Computed values

Within LDA+U, Sr<sub>2</sub>CrMoO<sub>6</sub> (Fm-3m, cubic) (remark: doubtful) is found to have a density of electronic states g(E) within roughly 0.2 eV on either side of the Fermi level of 0.236 states/eV per atom, a DOS spin polarization near E<sub>F</sub> of -100 % and a maximum site-projected spin moment of 2.737 Bohr magnetons. ordered SrHf<sub>0.5</sub>Ti<sub>0.5</sub>O<sub>3</sub> (Pmm2, orthorhombic) (under uniaxial strain of +2% in the [010] direction, other dimensions fixed) was studied in PBE, where its CBM effective mass equals 1.83 mₑ.